With HSE06-D3(BJ)//r2SCAN+rVV10, we obtain for the reaction O-H* + Ru(tmm)(CO)3 → O-Ru(CO)3(tmm·H)* (Ru(tmm)(CO)3 = tricarbonyl(trimethylenemethane)ruthenium) on HfO₂(1̄11) (monoclinic, hydroxylated, terminal OH 2.3/nm², bridging OH 2.3/nm²) (1.31 nm² cell) (remark: not checked against measurements; includes a surface proton's move; the reference surface relaxed to a lower form; the surface rearranged as it relaxed) an energy of the adsorbed products relative to the separated reactants of -0.61 eV.

With r2SCAN+rVV10, we obtain for the reaction [C4H4N]* + MoO2Cl2 → Cl* + [C4H4N]MoO2Cl* at a full inhibitor layer of pyrrole (bound by pyrrole → C4H4N* + ½ H2; 3.9 per nm²), less one molecule per cell, on bare TiN(100) (1.78 nm² cell) (remark: not checked against measurements; in the adsorbed product the ligand only bridges to the surface) an energy of the adsorbed products relative to the separated reactants of -3.80 eV.